At the SevenNet-0 (machine-learned potential) level, Hf3OSi (#63) (+4.5% shear strain between [100] and [010]) shows an energy relative to the unstrained cell of 8.740 meV/atom and a shear stress of 3.910 GPa. According to r²SCAN, GeSiTa (#151) (-1.6% uniaxial strain along [0001]) has a density of states within about 0.2 eV of the Fermi level of 0.314 states/eV per atom, an energy relative to the unstrained cell of 5.449 meV/atom and a uniaxial stress, positive in tension of -7.382 GPa. At the HSE level, BaNaNiF6 (C2) shows a largest spin moment on one atom of 0.857 μB. According to optB88-vdW, HfZrTaSe6 (Cm) (on the lattice of HfZrTaS6) has a density of states within about 0.2 eV of the Fermi level of 0.321 states/eV per atom. According to HSE06+BSE, CdZrO3 (R-3) (on the lattice of NiZrO3) has a refractive index at 589 nm with excitons of 2.156. At the r²SCAN level, Heusler Co2GaMn (#225) (+1.2% biaxial strain in the (001) plane) shows a density of states within about 0.2 eV of the Fermi level of 0.600 states/eV per atom, a mean Fermi velocity of 2.296 10⁵ m/s, a spin polarisation near the Fermi level of 25.65 % and a largest spin moment on one atom of 2.858 μB. Measurements on unstrained Co2GaMn (L21, Fm-3m) find an ordered moment of 3 μB (for Mn). According to r²SCAN, NiO9Sb2Sr3 (#164) has a net magnetic moment of 0.13 μB per atom. At the PET-OMAD-S (machine-learned potential) level, C5HfNbTa2Zr (#44) (+1.5% biaxial strain in the (001) plane) shows a volume of 11.7 Å³ per atom. At the GGA-PBEsol level, GeHgSe4Sr (#40) (at 3 GPa) shows a hole mass (harmonic mean over directions) of 0.478 m_e. At the PBEsol+SOC level, Hf2CAs (P63/mmc) (-2% biaxial strain in the (0001) plane) shows a density of states within about 0.2 eV of the Fermi level of 0.587 states/eV per atom, an energy relative to the unstrained cell of 9.976 meV/atom and a mean in-plane stress, positive in tension of -4.620 GPa. According to r²SCAN, CrP4V3 (#6) (-2% biaxial strain in the (001) plane) has a volume of 12.6 Å³ per atom. At the r²SCAN level, Zr4GaB (P4/mcc) shows a density of states within about 0.4 eV of the Fermi level of 0.996 states/eV per atom.